First-principles data

The reaction SnCl4(g) + H* → SnCl3* + HCl(g) (exchange with a surface group; the two bonds swap partners) at a surface Si atom at a step's edge on Si(001)-(2×1):H with non-rebonded SB steps (slab model with a 4.73 nm² lateral cell) was studied in rev-vdW-DF2//r²SCAN+rVV10 (remark: not checked against measurements), where its barrier height referenced to the adsorbed state equals 1.51 eV, its energy of the transition state above the separated reactants equals 1.14 eV, its ΔE‡_rev (adsorbed products) equals 1.49 eV and its energetic span δE, max(Ej − Ei) with state j after state i, desorption included equals 1.51 eV.

Within rev-vdW-DF2//r²SCAN+rVV10, the etch step (*O)2(*S)SiF + HF(g) + H2O(g) → (*O)(*S)SiF2 + *OH + H2O(g) (HF breaking the Si-O back bond, with H2O as the proton's relay; S in place of one of the site's O neighbours) on α-cristobalite SiO2(101) with 4.9 single silanols per nm² (1.63 nm² cell) (remark: r2SCAN+rVV10 missed its lab check on barriers) is found to have an E(TS) − E(adsorbed state) of 1.20 eV, a ΔETS (relative to the separated reactants) of 0.00 eV and a barrier for the reverse step, starting from the adsorbed products of 0.22 eV.

The reaction NH2* + imidazole → N2C3H3* + NH3 on amorphous Si3N4 with 4.3 NH2 and 4.3 NH per nm² (1.16 nm² cell) was studied in r²SCAN+rVV10 (remark: this method missed its lab check on barriers; its edge-sharing tetrahedra may be unusually reactive; one patch of a glass that a learned potential made; other bonds change too; the slab has a lower form), where its surface reaction barrier starting from the adsorbed state equals 1.68 eV and its saddle-point energy relative to the isolated reactants equals 0.72 eV.

Within HSE06-D3(BJ)//r²SCAN+rVV10, the reaction SiMe3(NHSiMe3) → SiMe3* + NHSiMe3* (SiMe3(NHSiMe3) = hexamethyldisilazane) on a-HfO2 with a surface OH coverage of 6.7 per nm² (1.19 nm² of surface per supercell) (remark: r2SCAN+rVV10 missed its lab check on barriers; one patch of a glass that a learned potential made) is found to have a surface reaction barrier starting from the adsorbed state of 1.23 eV and a saddle-point energy relative to the isolated reactants of -0.10 eV.

The reaction MoOCl4 → MoOCl3* + Cl* at a full inhibitor layer of trimethoxy(propyl)silane (bound by Si(nPr)(OMe)3 → SiC5H13O2* + CH2O* + ½ H2; 2.0 per nm²) on bare W(110) (1.48 nm² cell) was studied in optB88-vdW//r²SCAN+rVV10 (remark: not checked against measurements; the adsorbed precursor is ionized, so this holds only at about one per cell; the inhibitors move aside, over an unknown barrier), where its surface reaction barrier starting from the adsorbed state equals 0.55 eV.